cubic Rb2KInF6; DFT-HSE06; formation energy per atom -2.83 eV atom⁻¹
Li9Hg in R-3m, No. 166; DFT-r2SCAN; computed electronic band gap 0.00 eV
La3InI3 in Pm-3m, No. 221; r2SCAN+rVV10; ρ 5.62 g cm⁻³; decomposition energy (negative if stable) 7 meV atom⁻¹; cohesive energy of the solid 4.09 eV atom⁻¹; DOS(E_F) 0.26 per eV per atom
RbIn2AsF6 in F-43m; r2SCAN+rVV10; ρ 4.46 g cm⁻³; decomposition energy (negative if stable) 478 meV atom⁻¹; cohesive energy of the solid 3.55 eV atom⁻¹
Na3Ir4As4 in I-43m, No. 217; DFT-r2SCAN; r2SCAN electron-phonon resistivity at 300 K in the lowest-resistivity direction 54.83 μΩ·cm; ρ_max/ρ_min over crystal directions in r2SCAN 1; ρ_ph(77 K) from Ziman's formula with r2SCAN 9.26 μΩ·cm; r2SCAN phonon-limited TCR at 300 K 0.36 % per K; electron mean free time in the Drude model at 300 K 11.7 fs; r2SCAN plasma frequency 2.77 eV
Li2RhSi2 in I41/amd, No. 141; DFT-r2SCAN; ρ 4.08 g cm⁻³; decomposition energy (negative if stable) 144 meV atom⁻¹; cohesive energy of the solid 4.01 eV atom⁻¹; DOS(E_F) 0.31 per eV per atom
TbCoNiSi6 in Cmcm, element: Ni; r2SCAN, with a core hole; mean Ni 2p3/2 core-level binding energy from core-hole calculations 854.15 eV; largest Ni 2p3/2 core-level shift between any two sites 0.00 eV
Bi2HgTe4 in R-3m, No. 166; rev-vdW-DF2; magnetic moment 0.00 μ_B/atom
CsMoO2(AsO4) in Fddd, No. 70; DD-r2SCANH with spin-orbit coupling; computed electronic band gap 5.75 eV
rutile OsO2; DFT-r2SCAN; ρ 11.59 g cm⁻³; decomposition energy (negative if stable) -33 meV atom⁻¹; cohesive energy of the solid 5.65 eV atom⁻¹; DOS(E_F) 0.35 per eV per atom [measured: density 11.37 g/cm³ (single crystal), cohesive energy 5.47 eV per atom (heats of formation)]
ThIr2Ge2 in P4/nmm; isotropic Eliashberg theory in r2SCAN; isotropic Eliashberg T_c 5.1 K
TiMo2Ga in Fm-3m; DFT (LDA); cell volume per atom 14.6 Å³/atom
Re8RuAl2Si3 in P4/mmm, no spin; DFT-r2SCAN; ρ 15.12 g cm⁻³; cohesive energy of the solid 6.59 eV atom⁻¹; DOS(E_F) 0.336 per eV per atom
CsPd5GaTe2 in P4/mmm, No. 123; r2SCAN+rVV10; ρ 8.25 g cm⁻³; decomposition energy (negative if stable) -1 meV atom⁻¹; cohesive energy of the solid 4.06 eV atom⁻¹; DOS(E_F) 0.36 per eV per atom
NbSe2Br2 in P-1, No. 2; DFT-HSE06; computed electronic band gap 1.85 eV
MoTc3AlB4 in Pmm2, No. 25; DFT-r2SCAN; ρ 8.23 g cm⁻³; decomposition energy (negative if stable) 31 meV atom⁻¹; cohesive energy of the solid 6.32 eV atom⁻¹; DOS(E_F) 0.40 per eV per atom
YRh2Ge2 in I4/mmm, No. 139; DFT-r2SCAN; ρ 8.40 g cm⁻³; decomposition energy (negative if stable) -41 meV atom⁻¹; cohesive energy of the solid 5.51 eV atom⁻¹; DOS(E_F) 0.48 per eV per atom
Lu3ScBi4 in Pm-3m, No. 221; DFT-PBEsol; electron-phonon-coupling-weighted log-average phonon energy 11.4 meV; λ × mean-squared phonon energy 25 meV²
LaCuGa3 in I4mm, No. 107; DFT-r2SCAN; electrical resistivity at 300 K 19.9 μΩ·cm
Cs2ThCl6 in P-3m1, No. 164; time-dependent LDA; position of the main maximum of −Im(1/ε) in TD-DFT 23.0 eV
LiMg3Au4Ge4 in P-43m, No. 215; r2SCAN, for the best-conducting or the mean polarisation; energy of the first plasmon for the polarisation of highest conductivity or averaged over polarisations 2.59 eV
K3P4F3 in P2/m, No. 10; DFT-r2SCAN; formation energy per atom -1.68 eV atom⁻¹
TlCl in Cmcm, No. 63; r2SCAN+rVV10; effective mass of electrons 0.35 m_0 [measured: TlCl (phase not stated): electron mass 0.551 m_e (polaron mass, at 5 K or lower, cyclotron resonance)]
SrBe2N2 in I4/mcm, No. 140; r2SCAN+rVV10; magnetic moment 0.00 μ_B/atom
K2ZnO2 in Ibam, No. 72; DFT-HSE06; computed minimum direct band gap 3.62 eV; ρ 3.44 g cm⁻³ [measured: density 3.36 g/cm³ (single crystal, directly measured, not X-ray)]
MgTaC2 in R-3m, No. 166; DFT-r2SCAN; cell volume per atom 11.6 Å³/atom
Li2RhGa in F-43m, No. 216; anisotropic Eliashberg theory in PBEsol; anisotropic Eliashberg T_c 0.0 K
CdCl2 in Pnnm, No. 58, temperature: 800; PET-MAD, by heating in classical dynamics; transition temperature T_tr for the first symmetry change of the mean structure (uMLIP molecular dynamics) 650 K
ZrNF in P21/c; DFT-HSE06; formation energy per atom -2.71 eV atom⁻¹
Rb2CdTiO4 in I-4, No. 82, wavelength: 1064; at 1064 nm, r2SCAN carried to HSE06's gap by Miller's rule; largest phase-matchable effective SHG coefficient at 1064 nm 3.11 pm/V; phase-matched figure of merit d_eff²/n³ at 1064 nm 1.82 pm²/V²; d_powder(1064 nm) 3.07 pm/V; largest second-harmonic d coefficient for all-parallel polarisations at a fundamental wavelength of 1064 nm 4.19 pm/V
Li3AuTe2 in Ibam, No. 72; a calculation of effective masses (r2SCAN on HSE06's structure, without spin-orbit coupling); r²SCAN mean hole effective mass m_h* 0.91 m_0; DOS effective mass of electrons m_de 0.47 m_0; smallest principal value of the conduction-band effective mass tensor 0.37 m_0; m*_e along the heaviest axis 0.53 m_0; splitting between the lowest and next conduction bands at the conduction band minimum 0.75 eV; hole DOS mass 2.36 m_0
GeNbS2 in P63/mmc, No. 194; DFT-PBE; magnetic moment 0.00 μ_B/atom